Simulation summary

With HSEsol, we obtain for P (space group Cmc2₁) a magnetic moment per atom of 0.00 Bohr magnetons per atom.

With r2SCAN, we obtain for Al₃Te₅ (space group P1̄) a magnetic moment per atom of 0.00 Bohr magnetons per atom.

Calculations on Hf₂Ta₄V₇ (space group R3̄m) with r2SCAN (remark: the magnetic order is undecided) yield a magnetic moment per atom of 0.03 Bohr magnetons per atom.

With r2SCAN+rVV10, we obtain for CaYBiTe₂ (space group P4/nmm) a magnetic moment per atom of 0.00 Bohr magnetons per atom.